First-principles data

HSE06 predicts that AlGa3P2As2 [Fmm2] (remark: doubtful: it includes the strain energy of another functional's geometry) has a mixing energy relative to Al2PAs and Ga2PAs in the P-4m2 structure of 1.964 meV/atom.